Calculated properties

(11-20)-oriented rhombohedral MgPbS<sub>2</sub> surface (R-3m), 5.8 Å thick film by N12 → E<sub>vac</sub> − E<sub>CBM</sub> 3.57 eV